Calculated properties

HISS gives ZnIn2SnN4 [I-4] a computed band gap of 1.49 eV.

SG4 predicts that Ta2V3Mn [R-3m] has a volume of 14.2 Å³ per atom.

HISS gives Nb4MoAl [P4/mmm] a volume of 16.9 Å³ per atom.

G0W0+BSE gives Hf2SnGeO8 [I-4m2] a refractive index at 589 nm with excitons of 2.010.

LDA gives HgMg3Se4 [P-43m] (remark: doubtful: it includes the strain energy of another functional's geometry) an energy of formation of -0.96 eV per atom.

HSEsol gives MgCrTeO6 [P312] a lowest optical phonon at the zone centre (negative if imaginary) of -351.7 cm⁻¹.

r²SCAN gives ZrTi3Zn2N2 [Pm] a volume of 13.7 Å³ per atom.

r²SCAN gives Sn3CSi [R3m] a lowest optical phonon at the zone centre (negative if imaginary) of 20.95 cm⁻¹.

PBEsol gives ZrGeO4 (zirconium orthogermanate) [I-4m2] a mean electron mass of 0.60 electron masses.

OFR2 gives CoPt4 [I4/m] a net moment of 0.54 μB per atom.

optPBE-vdW gives KH4WNS4 [I-4] a computed smallest direct gap of 1.949 eV.

r2SCAN0+SOC predicts that CaPtWO6 [P312] has a computed smallest direct gap of 4.316 eV.